DFT results

trigonal SnBi2Sb2Te7 (No. 156) | LDA | computed direct gap Eg,dir: 0.164 eV